First-principles data

We ran PBE on an Au_{Cd} center (site 2 of 2) in Cd2MgZnTe4 (I-4) (1/8 substitution) (remark: doubtful) and found that its net spin moment of the cell is 0.350 μB and its largest spin moment on one atom is 0.054 μB.